Computed values

vdW-DF2 gives As$_2$Se$_3$ [P$\bar{3}$m1, no. 164] (pressurized to 4 GPa) a calculated minimum direct band gap of 0.237 eV. Measurements on As2Se3 (phase not stated) at ambient pressure find a smallest direct gap of 2.0 eV (single crystal, 300 K, optical absorption).
DD-RSH-CAM predicts that NiSiO$_3$ [R$\bar{3}$, no. 148] (uniaxial [0001] strain of -1.5%) has a total magnetic moment per atom of 0.40 Bohr magnetons per atom.
HSE06 predicts that Fe$_2$Ag$_2$SeTe$_3$ [C2, no. 5] (remark: not the ground state) has an E$_{form}$ of -0.15 eV atom⁻¹.
LAK predicts that Al$_3$Ga$_5$N$_7$P [P3m1, no. 156] (remark: doubtful: it includes the strain energy of another functional's geometry) has an E$_{form}$ of -0.81 eV atom⁻¹.